MoO(OH)I2(a) → MoO2I2(a) + H(a) on the Mo(111) facet by harmonic transition-state theory on optB88-vdW//rev-vdW-DF2 (remark: the same calculation in rev-vdW-DF2 missed its lab check on barriers; a bond is so stretched that an adsorbate may be little more than its pieces; the barrier may be far too high, as the path may not begin at the reactant's lowest pose) -> log10 of the backward rate constant in s⁻¹ (300 °C, per site at unit coverages) -8.4